DFT results

crystal  space group  system  functional  ΔEg (smallest vertical gap minus band gap, PBEsol-1/2 on the Ag 4d and O 2p shells) [eV]
silver niobate  R3c  shells: Ag 4d O 2p  PBEsol-1/2 on Ag 4d and O 2p  0.06